At the r2SCAN level, C at the Σ3 (111)[1-10] symmetric tilt grain boundary (coherent twin) in fcc Rh (1.33 solute atoms per nm²) (remark: this method missed its lab check; the solute's site lies off the boundary plane) shows a segregation energy at the most stable site, relative to the most stable site in bulk Rh (negative = bound) of 0.00 eV.
According to PBEsol, interfacial diffusion of Ti at the Rh(111)/TaN(0001) coincidence interface with Ta-terminated WC-type TaN (commensurate 16:13 interface supercell, rotated 13.9°, TaN strained 1.5%/1.5%) (remark: the same calculation in r2SCAN missed its lab check; an idealized interface) has an energy of the segregated solute minus that at its most stable site in bulk Rh of 0.13 eV.